Au4Sn2GeBi (I4/mmm) was studied in r2SCAN, where its field gradient Vzz (Bi) equals 20.4 ×10²¹ V/m², its field gradient's asymmetry (Bi) equals 0.00, its quadrupole coupling size (Bi) equals 208 MHz and its highest NQR line (Bi) equals 34.7 MHz. Ba2UCmO6 (Fm-3m) was studied in r2SCAN+U, where its field gradient Vzz (Ba) equals 0.00 ×10²¹ V/m², its field gradient Vzz (U) equals 0.00 ×10²¹ V/m², its field gradient Vzz (Cm) equals 0.00 ×10²¹ V/m², its field gradient Vzz (O) equals -1.83 ×10²¹ V/m², its field gradient's asymmetry (O) equals 0.00 and its quadrupole coupling size (O) equals 1.13 MHz. Zn(N3)2 (C2) was studied in r2SCAN, where its field gradient Vzz (Zn) equals 3.71 ×10²¹ V/m², its field gradient's asymmetry (Zn) equals 0.53, its quadrupole coupling size (Zn) equals 10.9 MHz and its highest NQR line (Zn) equals 3.13 MHz. Within r2SCAN+rVV10, C6H6KNaO7 (P-1) is found to have a field gradient Vzz (K) of -1.48 ×10²¹ V/m², a field gradient's asymmetry (K) of 0.70, a quadrupole coupling size (K) of 2.15 MHz, a highest NQR line (K) of 1.16 MHz, a field gradient Vzz (Na) of -0.70 ×10²¹ V/m² and a field gradient's asymmetry (Na) of 0.68. Within r2SCAN, Hf3Fe2Rh (P4/mmm) is found to have a field gradient Vzz (Fe) of 1.18 ×10²¹ V/m², a field gradient's asymmetry (Fe) of 0.00, a field gradient Vzz (Rh) of -3.95 ×10²¹ V/m² and a field gradient's asymmetry (Rh) of 0.00. Na3Sr3AlSb4 (P63mc) was studied in r2SCAN+rVV10, where its field gradient Vzz (Na) equals -0.87 ×10²¹ V/m², its field gradient's asymmetry (Na) equals 0.98, its quadrupole coupling size (Na) equals 2.19 MHz, its highest NQR line (Na) equals 1.26 MHz, its field gradient Vzz (Sr) equals -2.12 ×10²¹ V/m² and its field gradient's asymmetry (Sr) equals 0.98. Pd3Se2 (C2/c) was studied in r2SCAN, where its field gradient Vzz (Se) equals -5.19 ×10²¹ V/m² and its field gradient's asymmetry (Se) equals 0.76. Within r2SCAN, La3Ag2In2 (C2/m) is found to have a field gradient Vzz (Ag) of 15.1 ×10²¹ V/m², a field gradient's asymmetry (Ag) of 0.21, a field gradient Vzz (In) of 8.60 ×10²¹ V/m², a field gradient's asymmetry (In) of 0.35, a quadrupole coupling size (In) of 161 MHz and a highest NQR line (In) of 26.5 MHz. Ti6MnFe (I4/mmm) was studied in r2SCAN, where its field gradient Vzz (Mn) equals -0.94 ×10²¹ V/m², its field gradient's asymmetry (Mn) equals 0.00, its quadrupole coupling size (Mn) equals 7.48 MHz, its highest NQR line (Mn) equals 2.24 MHz, its field gradient Vzz (Fe) equals 0.37 ×10²¹ V/m² and its field gradient's asymmetry (Fe) equals 0.01. Within r2SCAN, TaNi2Pt5 (Pbam) is found to have a field gradient Vzz (Ta) of -13.6 ×10²¹ V/m², a field gradient's asymmetry (Ta) of 0.60, a quadrupole coupling size (Ta) of 1040 MHz, a highest NQR line (Ta) of 214 MHz, a field gradient Vzz (Ni) of 1.49 ×10²¹ V/m² and a field gradient's asymmetry (Ni) of 0.75. BaCaLaSbO6 (P-1) was studied in r2SCAN, where its field gradient Vzz (Ba) equals 7.80 ×10²¹ V/m², its field gradient's asymmetry (Ba) equals 0.76, its quadrupole coupling size (Ba) equals 44.5 MHz, its highest NQR line (Ba) equals 24.3 MHz, its field gradient Vzz (Ca) equals -4.49 ×10²¹ V/m² and its field gradient's asymmetry (Ca) equals 0.23. Within r2SCAN, Na4Li2SnO5 (I4mm) is found to have a field gradient Vzz (Na) of -1.22 ×10²¹ V/m², a field gradient's asymmetry (Na) of 0.53, a quadrupole coupling size (Na) of 3.07 MHz, a highest NQR line (Na) of 1.61 MHz, a field gradient Vzz (Li) of 0.062 ×10²¹ V/m² and a field gradient's asymmetry (Li) of 0.23. ordered CuAlTe0.5S1.5 (C2) was studied in r2SCAN, where its field gradient Vzz (Cu) equals 1.68 ×10²¹ V/m², its field gradient's asymmetry (Cu) equals 0.33, its quadrupole coupling size (Cu) equals 8.91 MHz, its highest NQR line (Cu) equals 4.54 MHz, its field gradient Vzz (Al) equals 0.37 ×10²¹ V/m² and its field gradient's asymmetry (Al) equals 0.79. Within r2SCAN, Hf3Zr3MnTe2 (P-62m) is found to have a field gradient Vzz (Hf) of -21.4 ×10²¹ V/m², a field gradient's asymmetry (Hf) of 0.79, a quadrupole coupling size (Hf) of 1741 MHz, a highest NQR line (Hf) of 348 MHz, a field gradient Vzz (Zr) of -2.88 ×10²¹ V/m² and a field gradient's asymmetry (Zr) of 0.19. Within r2SCAN, Au6ZnGa (P-1) is found to have a field gradient Vzz (Zn) of 5.48 ×10²¹ V/m², a field gradient's asymmetry (Zn) of 0.27, a quadrupole coupling size (Zn) of 16.2 MHz, a highest NQR line (Zn) of 4.79 MHz, a field gradient Vzz (Ga) of 9.21 ×10²¹ V/m² and a field gradient's asymmetry (Ga) of 0.11. Ru2PdZn9 (P4/mmm) was studied in r2SCAN, where its field gradient Vzz (Ru) equals -1.25 ×10²¹ V/m², its field gradient's asymmetry (Ru) equals 0.00, its quadrupole coupling size (Ru) equals 13.9 MHz, its highest NQR line (Ru) equals 4.16 MHz, its field gradient Vzz (Pd) equals -0.81 ×10²¹ V/m² and its field gradient's asymmetry (Pd) equals 0.00. Ag2NiCr2S6 (C2/m) was studied in r2SCAN, where its field gradient Vzz (Cr) equals 1.99 ×10²¹ V/m², its field gradient's asymmetry (Cr) equals 0.19, its quadrupole coupling size (Cr) equals 7.22 MHz and its highest NQR line (Cr) equals 3.63 MHz. CsNiUS3 (Cmcm) was studied in r2SCAN+rVV10, where its field gradient Vzz (Cs) equals 8.11 ×10²¹ V/m², its field gradient's asymmetry (Cs) equals 0.76, its quadrupole coupling size (Cs) equals 0.673 MHz, its highest NQR line (Cs) equals 0.135 MHz, its field gradient Vzz (Ni) equals -4.91 ×10²¹ V/m² and its field gradient's asymmetry (Ni) equals 0.50. Within r2SCAN+rVV10, NH4CsI2 (I41/amd) is found to have a field gradient Vzz (Cs) of 3.05 ×10²¹ V/m², a field gradient's asymmetry (Cs) of 0.00, a quadrupole coupling size (Cs) of 0.253 MHz, a highest NQR line (Cs) of 0.054 MHz, a field gradient Vzz (N) of -0.29 ×10²¹ V/m² and a field gradient's asymmetry (N) of 0.00. CsSeS (P-1) was studied in r2SCAN+rVV10, where its field gradient Vzz (S) equals 27.4 ×10²¹ V/m², its field gradient's asymmetry (S) equals 0.27, its quadrupole coupling size (S) equals 45.9 MHz and its highest NQR line (S) equals 23.2 MHz. Within r2SCAN, Cs2Ca2P6O18·2H2O (P21/c) is found to have a field gradient Vzz (Cs) of 3.72 ×10²¹ V/m², a field gradient's asymmetry (Cs) of 0.53, a quadrupole coupling size (Cs) of 0.309 MHz, a highest NQR line (Cs) of 0.064 MHz, a field gradient Vzz (Ca) of -2.12 ×10²¹ V/m² and a field gradient's asymmetry (Ca) of 0.50. VNiRuGa (I-4m2) was studied in r2SCAN, where its field gradient Vzz (V) equals -0.21 ×10²¹ V/m², its field gradient's asymmetry (V) equals 0.00, its quadrupole coupling size (V) equals 0.263 MHz, its highest NQR line (V) equals 0.056 MHz, its field gradient Vzz (Ni) equals -2.77 ×10²¹ V/m² and its field gradient's asymmetry (Ni) equals 0.00. LaCdNpO6 (P-31c) was studied in r2SCAN, where its field gradient Vzz (La) equals -1.19 ×10²¹ V/m², its field gradient's asymmetry (La) equals 0.00, its quadrupole coupling size (La) equals 5.95 MHz, its highest NQR line (La) equals 1.27 MHz, its field gradient Vzz (Cd) equals 5.23 ×10²¹ V/m² and its field gradient's asymmetry (Cd) equals 0.00. Within r2SCAN+rVV10, Sr7TeI12 (R-3) is found to have a field gradient Vzz (Te) of 0.40 ×10²¹ V/m² and a field gradient's asymmetry (Te) of 0.00. Within r2SCAN, SrPdAg3 (P21/m) is found to have a field gradient Vzz (Sr) of -4.66 ×10²¹ V/m², a field gradient's asymmetry (Sr) of 0.91, a quadrupole coupling size (Sr) of 34.3 MHz, a highest NQR line (Sr) of 5.32 MHz, a field gradient Vzz (Pd) of 8.51 ×10²¹ V/m² and a field gradient's asymmetry (Pd) of 0.65. YZrB4 (Immm) was studied in r2SCAN, where its field gradient Vzz (B) equals 0.30 ×10²¹ V/m², its field gradient's asymmetry (B) equals 0.16, its quadrupole coupling size (B) equals 0.290 MHz and its highest NQR line (B) equals 0.146 MHz. Within r2SCAN, MgRh3B (Amm2) is found to have a field gradient Vzz (Mg) of 0.99 ×10²¹ V/m², a field gradient's asymmetry (Mg) of 0.63, a quadrupole coupling size (Mg) of 4.78 MHz, a highest NQR line (Mg) of 1.34 MHz, a field gradient Vzz (B) of 0.29 ×10²¹ V/m² and a field gradient's asymmetry (B) of 0.22. BaPt5Ga3 (Cmcm) was studied in r2SCAN, where its field gradient Vzz (Ba) equals 2.79 ×10²¹ V/m², its field gradient's asymmetry (Ba) equals 0.05, its quadrupole coupling size (Ba) equals 15.9 MHz and its highest NQR line (Ba) equals 7.96 MHz. WGa12Al6 (R-3) was studied in r2SCAN, where its field gradient Vzz (W) equals 14.2 ×10²¹ V/m², its field gradient's asymmetry (W) equals 0.00, its field gradient Vzz (Al) equals -2.08 ×10²¹ V/m², its field gradient's asymmetry (Al) equals 0.07, its quadrupole coupling size (Al) equals 7.36 MHz and its highest NQR line (Al) equals 2.20 MHz. Within r2SCAN, Sc4Ag2ZnIn (R-3m) is found to have a field gradient Vzz (Ag) of -0.02 ×10²¹ V/m², a field gradient Vzz (Zn) of 0.80 ×10²¹ V/m², a field gradient's asymmetry (Zn) of 0.00, a quadrupole coupling size (Zn) of 2.35 MHz, a highest NQR line (Zn) of 0.705 MHz and a field gradient Vzz (In) of -0.70 ×10²¹ V/m². Within r2SCAN+rVV10, FrNbS4 (C2/c) is found to have a field gradient Vzz (Fr) of -9.00 ×10²¹ V/m², a field gradient's asymmetry (Fr) of 0.68, a field gradient Vzz (Nb) of -3.64 ×10²¹ V/m², a field gradient's asymmetry (Nb) of 0.65, a quadrupole coupling size (Nb) of 28.1 MHz and a highest NQR line (Nb) of 4.53 MHz. Within r2SCAN, Ca2Pt6BP (Pmmn) is found to have a field gradient Vzz (Ca) of 0.37 ×10²¹ V/m², a field gradient's asymmetry (Ca) of 0.25, a quadrupole coupling size (Ca) of 0.364 MHz, a highest NQR line (Ca) of 0.077 MHz, a field gradient Vzz (B) of 0.50 ×10²¹ V/m² and a field gradient's asymmetry (B) of 0.38.